First-principles data

With DFT (r2SCAN), we obtain for W replacing Ti (WTi) in TiTaN2 (I41/amd, no. 141) (chemically ordered alloy) a q_Bader(W) of 1.40 e, a local magnetic moment on W of 0.0 μ_B, a trace of the relaxation volume tensor of 3.3 Å3, a shortest W-N interatomic distance of 2.17 Å and a shortest W-Ta interatomic distance of 2.74 Å.
With DFT (r2SCAN), we obtain for Mn substituting for Cu at the (211) twin boundary in θ-CuAl2 (substituting for Cu 2.8 Å from the boundary plane, one solute atom per 0.74 nm²) (remark: not checked against measurements) an E_seg relative to a substitutional site in bulk CuAl2 (negative if bound) of -0.15 eV.
With transition-state theory on RPBE//r²SCAN+rVV10, we obtain for the reaction Cl* + H* → HCl(g) (recombinative desorption) at the two atoms of one dimer (Si-Cl and Si-H) on Si(001)-(2×1) with H on the surrounding sites and one Ga atom in the nearest non-bonded equivalent top-layer site (Ga without H, 2.36 nm² supercell) (remark: r2SCAN+rVV10 missed its lab check on barriers; the products lie above the transition state; the saddle may be that of another motion) a log10(k/s⁻¹) at 400 °C of -3.8, a log10(k/s⁻¹) at 600 °C of 0.5, a log10(k/s⁻¹) at 800 °C of 3.2 and a log10(k/s⁻¹) at 1000 °C of 5.1.
Calculations on the gas-phase reaction Be(NMe2)2 → BeH(NMe2) + MeN=CH2 with r²SCAN-D4//PBE0-D3(BJ) (remark: not checked against measurements) yield an enthalpy of reaction at 298 K of 189.6 kJ mol⁻¹.
Calculations on a shorted capacitor of polar (Pca21) ZrO2 (001) between Pt(111) electrodes (8 cation planes thick, fcc Pt strained to fit the film, abrupt single-domain model, polarization counted from cubic fluorite) with r²SCAN+rVV10 (remark: not checked against measurements) yield a lowest eigenvalue of the in-plane strain tensor of the electrode matched to the film (tension positive) of -5.3 % and a principal strain ε_max of the electrode constrained to the film lattice (negative if compressive) of 5.0 %.
With r²SCAN + a wind-force scattering model, we obtain for the vacancy-mediated Si self-diffusion jump in titanium disilicide (TiSi2) (Cmcm, no. 63) (2.51 Å hop between symmetry-equivalent Si sites (Wyckoff 4c, shortest bond Si–Si 2.51 Å), jump vector (0.5, 0, 0.5) in fractional coordinates) (remark: this method missed its lab check; the scattering model may not suit this case; its sign is often wrong in transition metals) a wind effective charge–resistivity product K for current along the hop direction (negative if the atom is pushed with the electrons) of -147 μΩ·cm, an electron-wind coefficient K = Z*_wind ρ for current along a (negative for a push along the electron flow) of -198 μΩ·cm and an electron-wind coefficient K = Z*_wind ρ for current along c (negative for a push along the electron flow) of -96 μΩ·cm.
Calculations on an ordered monolayer of the phosphonic acid C12H27O3P (R-PO(OH)2 → RPO3H* + H*, R = dodecyl, H* on a surface anion) on bare monoclinic ZrO2(-111) (2.25 molecules per nm², 1 per cell) with rev-vdW-DF2 (remark: this kind of calculation missed its lab check; such tilts were far too large; protons moved, so the layer isn't quite the equation's product) yield a chain tilt with respect to the substrate normal of 67 degrees.
With r²SCAN on r²SCAN+rVV10 geometries, we obtain for the adsorbed product of the step N-H* + InMe3 → N-InMe2* + CH4 on β-Si3N4(0001) with 6.0 NH2 and 6.0 NH per nm² (coverage 0.67 per nm²) (remark: the product may have lower forms) a change in the vacuum energy level from the adsorbate-free to the adsorbate-covered surface of 0.41 eV.
Calculations on a Ga atom (bonded to 4 O; 3.88 Å from the defect) at interstitial H (charge -1; as a hydroxyl; nearest metals In at 2.5 Å, In at 2.5 Å, In at 2.6 Å, Zn at 2.9 Å and Ga at 3.1 Å) in amorphous InGaZnO4 with DFT (r2SCAN) (remark: such values missed their lab check; a learned potential made the glass; metals trap two of the electrons, and in HSE06 such forms are almost never as stable as charge +1; includes a lasting rearrangement of the glass) yield a C_Q (e²qQ/h) of ⁷¹Ga of 12.0 MHz and an EFG asymmetry parameter η of 0.22.
Calculations on the reaction Co(EtCp)2* + H* → Co(EtCp)* + EtCpH* on Al/Co-terminated CoAl(110) (EtCpH: 1-ethylcyclopentadiene) with harmonic transition-state theory on optB88-vdW//rev-vdW-DF2 (remark: the same calculation in rev-vdW-DF2 missed its lab check on barriers; DFT didn't follow the whole path) yield a log10(k_f/s⁻¹) at 200 °C, per site at unit coverages of 0.3, a log10(k_f/s⁻¹) at 300 °C, per site at unit coverages of 2.6, a log10(k_f/s⁻¹) at 400 °C, per site at unit coverages of 4.2 and a log10 of the site-normalized backward rate constant in s⁻¹ at unit coverages, 300 °C of -5.6.
Calculations on gaseous CH2=CF (name: 1-fluorovinyl radical) with B2GP-PLYP-D3(BJ)//ωB97X-D3(BJ) (remark: not checked against measurements) yield a first vertical ionization energy of 10.59 eV, a vertical electron affinity (VEA) of 0.72 eV and a vertical detachment energy of the anion of 2.18 eV.
Calculations on the initial uptake of SiH2I2 with no inhibitor on TiN(100) (bare) vs. a-Si3N4 (NH2: 4.3 nm⁻², NH: 4.3 nm⁻²) (p_precursor = 10 Pa) with transition-state theory on optB88-vdW//r²SCAN+rVV10 (no better than guessing on published processes) (remark: r2SCAN+rVV10 missed its lab check on sticking probabilities; first steps on ideal surfaces, not a film's selectivity; one patch of a glass that a learned potential made; the limits are for a further step that takes 1 s or no time; the slab has a lower form; this approach missed its lab check on selectivity; uptake on TiN(100) may be too high) yield a lower bound on log10 of the TiN(100):Si3N4 uptake-rate ratio at 550 °C of -0.6 and an upper limit of the base-10 logarithm of the uptake rate on TiN(100) relative to Si3N4 at 550 °C of 2.7.
Calculations on tetragonal (P42/nmc) Hf0.5Zr0.5O2 with In on 12.5% of the cation sites and compensating vacancies on 3.12% of the O sites (stress-free, one quasi-random Hf14Zr14In4O62 cell) with DFT (PBEsol) (remark: not checked against measurements) yield a short lattice constant of the pseudocubic cell of 5.069 Å, a pseudocubic lattice parameter b_pc, with a_pc ≤ b_pc ≤ c_pc of 5.080 Å and a length of the longest pseudocubic cell edge of 5.162 Å.
With RPBE//rev-vdW-DF2, we obtain for scission of chemisorbed CH2NC into adsorbed CH2 and adsorbed CN on CsCl-type RuSi(110) with Ru/Si termination an intrinsic activation energy of the surface step, from the adsorbed reactant of 0.82 eV.
With ωB97M-V//ωB97X-D3(BJ), we obtain for gaseous Ta(NtBu) (name: (tert-butylimido)tantalum) a spin degeneracy of the electronic ground state of 2.
Calculations on a missing Al atom (VAl) in corundum (alumina) (charge -1, spin 1, about C1 symmetry, nucleus: Al with 6 O at 1.76 to 2.08 Å, 1.94 Å from the atom with the most spin, mean of 2 alike) with PBEsol on HSE06 geometries yield an e²qQ/h of ²⁷Al of -4.84 MHz and a Voronoi spin population of the atom of -0.004 electrons.